[GGA-PBEsol] L12 Fe3Pt (space group Pm-3m): lowest optical-branch frequency at the BZ center (negative for an imaginary mode) = 137.3 1/cm
[r²SCAN] La₂NiO₄ (space group Fmmm): largest on-site spin moment = 1.498 μ_B; vs measured: La2NiO4 (phase not stated): ordered moment 1.68 μB (for Ni, neutron diffraction)
[r²SCAN] face-centered cubic Al: compression modulus = 93 GPa; vs measured: bulk modulus 76 GPa (polycrystal, average value)
[PET-MAD-S 1.6 (machine-learned potential)] Li₂MgIn (space group Fm-3m): average volume per atom = 18.5 Å^3/atom